fluorinated rutile GeO2(110), with 5.6 terminal F and 5.6 bridging F per nm², recoil ejection of O from the surface, kick along the outward normal to the O atom, which has 3 O-Ge bonds to the surface and lies 1.85 Å below the highest atom, 1.07 nm² cell at 0 K
functional: r²SCAN
mean length of its O-Ge bonds to the surface (before the kick): 1.90 Å
Bader charge of the kicked O (before the kick): -1.19 e
mean Bader charge of the Ge bonded to it (before the kick): 2.45 e